formula	symmetry	case	functional	remark	result	expt.
YbIrIn5	P4/mmm	(112) face, outermost layer 2 In, subsurface YbIrIn	r2SCAN	-	directionally averaged tensile surface stress 1.6 N/m	-
bixbyite indium oxide	Ia-3	calcium on the indium site	HSE06	-	ε(0/−) − Ev 0.61 eV; Ec − ε(0/−) 1.99 eV	-
CuAlxGa1−xSe2 (x = 0.25)	I-42d	random mixed crystal	r2SCAN	-	E_mix 0.5 meV per atom; symmetric Margules parameter W 0.012 eV per shared site; density 5.35 g/cm3; relative volume deviation from Vegard's law 0.0 %	-
Cu2TiSe3	C2/m	arsenic on the selenium site, site 4i at 0.24 0 0.21, in the growth that favours it most	r²SCAN with HSE06 band edges	-	defect formation energy E^f for a mid-gap Fermi level 0.44 eV	-
Sc(TeO3)F	Pnna	tellurium-on-scandium antisite	HSE06	-	ε(+/−) − Ev 2.88 eV; Ec − ε(+/−) 1.71 eV	-
MgRh2SnO6	R3	(10-11) face, outermost layer half a plane of O, subsurface Rh, O, O and Sn	r2SCAN	-	work function 5.51 eV	-
CdZn3Se4	Amm2	cadmium vacancy, in the growth that favours it most	r²SCAN+rVV10 with HSE06 band edges	-	defect formation energy E^f for a mid-gap Fermi level 1.04 eV	-
CaAlO(BO3)	Ccc2	Mg on Al's site, in the growth that favours it most	r²SCAN with HSE06 band edges	further charges may be stable	defect formation energy E^f for a mid-gap Fermi level 1.25 eV	-
CdxMg1−xTe (x = 0.743)	F-43m	random mixed crystal	r²SCAN+rVV10	-	E_mix 1.7 meV per atom; symmetric Margules parameter W 0.018 eV per shared site; density 5.26 g/cm3; relative volume deviation from Vegard's law -0.1 %	-
YCrO4F	C2/m	(001) face, outermost layer O, subsurface Cr	r2SCAN	-	outward relaxation of surface O atoms relative to the slab center -0.05 angstrom	-
Ba2CaWO6	I4/m	F on O's site, site 8h at 0.24 0.3 0, in the growth that favours it most	r²SCAN with HSE06 band edges	further charges may be stable	ΔEf(q = +1) with the Fermi energy at the VBM -2.94 eV; ΔEf(q = 0) with the Fermi energy at the VBM 0.85 eV	-
BaCaMgF6	P-31c	(10-10) surface, ending in Mg (out of CaMg) over 2 F, 2 F, Ca (out of CaMg) and 2 F	r2SCAN	-	filled surface-state level above Ev 0.51 eV; unoccupied surface-state depth (Ec − Ess) 0.20 eV; directionally averaged tensile surface stress -0.4 N/m	-
Zn3SeS2	Cc	selenium vacancy	DD-RSH-CAM	-	ε(2+/0) − Ev 1.96 eV; Ec − ε(2+/0) 1.69 eV; ε(0/−) − Ev 3.07 eV; Ec − ε(0/−) 0.58 eV; ε(−/2−) − Ev 3.22 eV; Ec − ε(−/2−) 0.43 eV	-
ZnInAlTe4	I-4	random mixed crystal	r²SCAN+rVV10	-	ΔEf -0.51 eV atom⁻¹	-
Mg3ZnSe4	P-43m	fluorine on the selenium site	r²SCAN+rVV10 with HSE06 band edges	further charges may be stable	ZPL position for hole capture by a center of charge -1 2.60 eV; relaxation energy for hole capture in charge state -1 1.05 eV; average phonon energy ⟨ħω⟩ for hole trapping at a defect of charge -1 24 meV; Huang–Rhys factor S (lower bound, hole capture, q = -1) 43.3; classical barrier for nonradiative hole capture in charge state -1 0.57 eV; photoluminescence peak energy for radiative recombination of a valence-band hole with the defect in charge state -1 1.55 eV	-
α-neodymium metaborate	-	oxygen vacancy, site 8f at 0.11 0.11 0.71	r²SCAN with HSE06 band edges	-	FWHM at 300 K of the luminescence from hole capture by a centre of charge -1 1.01 eV	-
α-Al2O3	R-3c	Fe on Al's site	r²SCAN with HSE06 band edges	-	ZPL position for hole capture by a center of charge -1 4.58 eV; relaxation energy for hole capture in charge state -1 1.10 eV; average phonon energy ⟨ħω⟩ for hole trapping at a defect of charge -1 90 meV; Huang–Rhys factor S (lower bound, hole capture, q = -1) 12.3; classical barrier for nonradiative hole capture in charge state -1 2.76 eV; photoluminescence peak energy for radiative recombination of a valence-band hole with the defect in charge state -1 3.48 eV	-
c-boron nitride	-	aluminum on the boron site, in the growth that favours it most	r²SCAN with HSE06 band edges	-	ΔEf(q = 0) with the Fermi energy at the VBM 3.00 eV	-
ZrOTe	P4/nmm	nitrogen on the tellurium site, in the growth that favours it most	r²SCAN+rVV10 with HSE06 band edges	-	ΔEf(q = +1) with the Fermi energy at the VBM 2.26 eV; ΔEf(q = -1) with the Fermi energy at the VBM 3.24 eV	-
molybdenum trioxide (MoO3)	R3c	(11-20) face, outermost layer 2 O, subsurface O, from the bulk band edges	HSE06	-	VBM depth below vacuum 9.70 eV	MoO3 (Pnma): ionisation energy 9.5 eV
CrCoRh6	P4/mmm	neutral chromium vacancy, Cr-rich	r2SCAN	-	unrelaxed formation energy E_f 2.71 eV; net magnetic moment change Δμ 2.2 μB	-
AgMg2InS4	I-42m	-	r2SCAN	-	V/N 23.6 Å³ per atom	-
Hg3CdS4	Pmn21	F on S's site, site 2a at 0 0.83 0.13, in the growth that favours it most	r²SCAN+rVV10 with HSE06 band edges	-	defect formation energy E^f for a mid-gap Fermi level 0.51 eV	-
Mg2NiRh5B2	P4/mbm	dilute limit of Si doping	r2SCAN	it replaces Ni	dissolution energy at saturation -0.48 eV; solute-induced volume change -0.1 Å³ per solute atom	-
Nb3Te2S2	P63/m	random alloy	r²SCAN+rVV10	-	ΔEf -0.88 eV atom⁻¹	-
layered perovskite Ca3Ti2O7	-	titanium self-interstitial, in the growth that favours it most	r²SCAN with HSE06 band edges	further charges may be stable	ΔEf(q = +4) with the Fermi energy at the VBM -12.72 eV; ΔEf(q = +3) with the Fermi energy at the VBM -8.82 eV	-
SrCuSeF	P4/nmm	Br on Se's site	DD-RSH-CAM	-	ε(+/−) − Ev 2.79 eV; Ec − ε(+/−) 0.66 eV	-
L21 Co2NbGa	-	(100) face, outermost layer half a plane of Co, subsurface NbGa	r2SCAN	-	outward relaxation of surface Co atoms relative to the slab center -0.24 angstrom	-
Sr2ZnP2	Ibam	strontium self-interstitial, in the growth that favours it most	r²SCAN+rVV10 with HSE06 band edges	further charges may be stable	ΔEf(q = +2) with the Fermi energy at the VBM 1.29 eV; ΔEf(q = +1) with the Fermi energy at the VBM 2.58 eV; ΔEf(q = 0) with the Fermi energy at the VBM 3.95 eV	-
MnFeAl2	I4/mmm	(101) face, outermost layer half a plane of Mn, subsurface Al	r2SCAN	-	work function 4.00 eV	-
RbPt2S3	R-3m	As on S's site	r²SCAN with HSE06 band edges	-	ε(+/0) − Ev 0.63 eV; Ec − ε(+/0) 1.54 eV; ε(0/−) − Ev 1.12 eV; Ec − ε(0/−) 1.05 eV	-
BaSrAuGe2Si	Fmmm	(010) face, outermost layer half a plane of BaSr, subsurface AuGe2Si	r2SCAN	-	work function 1.89 eV	-